Computed values

Within one-shot HSE06 on r2SCAN+rVV10 orbitals and geometries, a free-standing rhombohedral (R3) HfO₂(111) slab with 5 cation layers (indexed on a 5.1 × 5.1 × 5.1 Å cell, with 4 H2O taken up on each face per 44 Å² cell, faces named by its polarization as cut) (remark: not checked against measurements; the lowest empty level may be a vacuum state; the film left that phase as it relaxed, and what it became depends on the search; some molecules are loosely bound and turn easily; sensitive to the arrangement of H; the k-mesh can miss a band edge) is found to have an electron affinity (polarization's positive face) of 2.01 eV, an electron affinity (polarization's negative face) of 0.54 eV and a calculated band gap (counting any surface states) of 5.76 eV.
an unsupported (1̄11) nanosheet comprising 5 cationic layers of m-ZrO₂ (P21/c) (2 O replaced by 2 F apiece on each surface per 44 Å² cell) was studied in r2SCAN+rVV10 (remark: not checked against measurements; the k-mesh can miss a band edge), where its electron affinity (from the bulk band edge, face with the higher vacuum level) equals 4.89 eV and its electron affinity (from the bulk band edge, face with the lower vacuum level) equals 4.10 eV.
an unsupported (010) nanosheet comprising 6 cationic layers of m-Hf₀.₅Zr₀.₅O₂ (P21/c) (alternating Hf and Zr planes, 1 O replaced by NH per 27 Å² cell on each surface) was studied in r2SCAN+rVV10 (remark: not checked against measurements; sensitive to the arrangement of H; the k-mesh can miss a band edge), where its electron affinity (from the bulk band edge, mean of both faces) equals 2.76 eV.